yttrium at the [1-10] tilt Σ3 (112) symmetric coincidence-site-lattice grain boundary in BCC Mo, substitutional at the most open Mo site, one solute per 0.73 nm² by DFT (r2SCAN) (remark: this method missed its lab check) => E_seg relative to a substitutional site in bulk Mo (negative if bound) -0.21 eV
Zr at the Mo(110)/TiN(111) coincidence interface with Ti-terminated TiN, solute occupying the most compressed Mo site, one per 0.98 nm², surface cells matched 14:13, rotated by 0.8°, TiN strained 0.2% and -2.7% by DFT (r2SCAN) (remark: not checked against measurements; an idealized interface, with no sites tried inside the TiN) => E_seg relative to a substitutional site in bulk Mo (negative if bound) 0.15 eV